Calculated properties

CdS₂Te₂Zn₃ (No. 38), ordered, space group Imm2 by GGA-PBEsol => density 5.266 g/cm³, mean distance to the nearest neighbour 2.455 Å, lattice constant a 4.099 Å, lattice constant b 8.314 Å, lattice constant c 11.62 Å
Al₂As₃Ga (No. 8), ordering with Cm symmetry, 44% of pairs unlike by r²SCAN => density 4.223 g/cm³, mean distance to the nearest neighbour 2.455 Å, lattice constant a 13.31 Å, lattice constant b 4.014 Å, lattice constant c 11.34 Å, β of the conventional cell 115.2 °
Cd₂HgTe₄Zn (No. 156), ordering with P3m1 symmetry, 10% of pairs unlike by r²SCAN => density 6.176 g/cm³, mean distance to the nearest neighbour 2.770 Å, lattice constant a 4.549 Å, lattice constant c 30.04 Å
Be₂HgSTe₂ (No. 156) by GGA-PBE => density 5.843 g/cm³, mean distance to the nearest neighbour 2.366 Å, lattice constant a 4.032 Å, lattice constant c 10.21 Å, mean distance from the Be site to its first shell of neighbours 2.337 Å
cubic lanthanum aluminium oxide (No. 221), (110) in-plane biaxial strain of -1.5% by GGA-PBEsol => density 6.769 g/cm³, mean distance to the nearest neighbour 2.020 Å, shortest distance from La to its first shell of neighbours 2.627 Å, longest distance from La to its first shell of neighbours 2.689 Å, strain normal to the (110) plane 0.839 % [experiment: unstrained LaAlO3 (pseudocubic perovskite, R-3c): density = 6.51 g/cm³ (single crystal, 298 K)]
HfZrTi2S8 (Pmm2) by GGA-PBEsol => density 4.750 g/cm³, mean distance to the nearest neighbour 2.509 Å, lattice constant a 4.579 Å, lattice constant b 6.136 Å, lattice constant c 7.738 Å, mean distance from the S site to its 10 nearest neighbours 2.866 Å
P₂O₃ (phosphorus(III) oxide) (No. 56) by PBE+D3(BJ) => density 2.558 g/cm³, mean distance to the nearest neighbour 1.651 Å, lattice constant a 4.321 Å, lattice constant b 13.02 Å, lattice constant c 5.073 Å, mean distance from the P site to its 3 nearest neighbours 1.662 Å [experiment: P2O3 (P21/m): density = 2.135 g/cm³ (294 K, dilatometry)]
MoO₅W (No. 107) by GGA-PBEsol => density 4.845 g/cm³, mean distance to the nearest neighbour 1.869 Å, lattice constant a 5.223 Å, lattice constant c 9.039 Å, mean distance from the Mo site to its 5 nearest neighbours 1.888 Å